Simulation summary

Crystal, System, Method, Remark, Transition-state energy (relative to the separated reactants) [eV]
α-cristobalite SiO2(101) with 4.9 single silanols per nm², "reaction O-Co(C5H5)* + H2 → O-CoH* + CpH (co-reactant's ligand exchange; following O-H* + CoCp2 → O-Co(C5H5)* + CpH; the grafted Co is bonded to one O and one OH of the surface), 1.63 nm² cell", r2SCAN+rVV10, this method missed its lab check on barriers; a spin crossing wasn't calculated; its electronic state is in doubt; the reference surface isn't in its lowest form, 0.31